Simulation summary

DFT (r2SCAN) gives CaFeRuP₂ (calcium iron ruthenium phosphide) (space group I-4m2) (remark: metallic, and in good metals electrons carry most of the heat) a B/G of 1.22, a compressional wave velocity of 6.03 km/s, a transverse elastic wave velocity vt of 3.77 km/s, a mean sound velocity vm of 4.16 km/s, a Debye temperature of 498 K and a theoretical minimum κL of 1.2 W/(m K).
r2SCAN+rVV10 gives WMo₃Te₂Se₄S₂ (space group P3m1) a B/G of 1.47, a compressional wave velocity of 3.65 km/s, a transverse elastic wave velocity vt of 2.18 km/s, a mean sound velocity vm of 2.41 km/s, a Debye temperature of 260 K and a theoretical minimum κL of 0.58 W/(m K).